When the reaction O-H* + Hf(MeCp)2Me(OMe) → O-Hf(MeCp)2(OMe)* + CH4 (Hf(MeCp)2Me(OMe) = methoxo(methyl)bis(methylcyclopentadienyl)hafnium) on amorphous SiO$_{2}$ with 4.1 OH per 100 Å² of surface (1.45 nm² periodic slab, gas held at 10 Pa) is calculated with transition-state theory on ωB97M-V//r2SCAN+rVV10 (remark: r2SCAN+rVV10 missed its lab check on sticking probabilities; a lower path may exist; one patch of a glass that a learned potential made; the reference surface relaxed to a lower form; the slab has a lower form; with estimated vibrations), the lg(r$_{net}$ / s⁻¹) per site, competing pathways excluded, T = 150 °C is 1.3, the lg(r$_{net}$ / s⁻¹) per site, competing pathways excluded, T = 250 °C is 2.1, the lg(r$_{net}$ / s⁻¹) per site, competing pathways excluded, T = 350 °C is 1.2 and the lg(r$_{net}$ / s⁻¹) per site, competing pathways excluded, T = 450 °C is 0.6. We ran DFT-r2SCAN on an O atom (bonded to 3 In; 3.11 Å from the defect) at an O vacancy holding one H (charge -1; as H on metal; the missing O was bonded to 2 In and 1 Ga; nearest metals Ga at 2.1 Å, Ga at 2.3 Å, In at 2.6 Å, In at 2.8 Å and In at 3.5 Å) in amorphous InGaZnO4 (remark: not checked against measurements; a learned potential made the glass; it may ionize in a larger cell; metals trap two of the electrons, and in HSE06 such forms are almost never as stable as charge +1; without the cell's charged background, about 0.2 eV higher per unit of positive charge; with the core hole its sign may differ) and found that its initial-state O 1s core-level binding energy shift relative to the O average in the defect-free film is -0.64 eV and its initial-state chemical shift of the O 1s XPS binding energy from the same atom's defect-free value is 0.24 eV.